{"formula": "InAg3Ca(100) surface", "sg": "I4mm", "case": "10.3 Å film", "xc": "HISS+SOC", "work function [eV]": 3.64}